Within ωB97X-D3(BJ), the gas-phase ligand exchange Ni(CH2CHCH2)Cp + Al(C2H5)3 → Ni(C2H5)Cp + Al(CH2CHCH2)(C2H5)2 is found to have an internuclear separation of the reacting Ni–C bond in the first reactant of 1.94 Å, a Mayer bond order of the reacting Ni-C bond in the first reactant of 1.96, a Hirshfeld charge of Ni in the first reactant of 0.10 e, a second reactant's reacting Al–C bond length of 1.96 Å, a Mayer bond order of the reacting Al-C bond in the second reactant of 1.03 and an Al Hirshfeld charge (reactant 2) of 0.57 e.